DFT results

adsorption structure of HCl on bare, non-hydroxylated m-ZrO$_2$(001) (coverage 0.93 per nm², reacted: split into Cl (on Zr) and H (on O), 1 Cl-H bond opened) was studied in r2SCAN+rVV10 (remark: the surface is metastable, as it has a lower form), where its length of the shortest adsorbate-to-surface Cl-Zr bond equals 2.45 Å, its length of the shortest adsorbate-to-surface H-O bond equals 0.96 Å and its d$_{min}$(H···Cl) for O-H···Cl hydrogen bonds donated by the surface equals 2.41 Å.
*MoOBr$_4$ → *MoBr$_4$ + *O over Mo(321) was studied in RPBE//rev-vdW-DF2 (remark: this method puts whole depositions too far uphill), where its reaction energy with each species adsorbed separately equals -1.43 eV.
Within r2SCAN meta-GGA, an O atom (bonded to 1 Ga and 3 Zn; 3.74 Å from the defect) at an O vacancy (charge +2; the missing O was bonded to 1 In, 1 Ga and 1 Zn; nearest metals In at 1.8 Å, Zn at 2.1 Å, Ga at 2.5 Å, Zn at 2.8 Å and Zn at 3.1 Å) in InGaZnO$_4$ (amorphous, low density, 5.24 g/cm³) (remark: such values missed their lab check; a learned potential made the glass; includes a lasting rearrangement of the glass) is found to have a C_Q (e²qQ/h) of ¹⁷O of 1.71 MHz and an asymmetry η$_Q$ of the quadrupole coupling tensor of 0.84.
single Ta atom on unsupported 1H-phase MoSe$_2$ monolayer with a pore left by removing one Mo and its full shell of six Se was studied in HSE06+rVV10 on r2SCAN+rVV10 geometries (remark: not checked against measurements; the empty opening is metastable; leaving the opening costs more), where its activation energy for penetration of the sheet from the site where it lands equals 0.96 eV.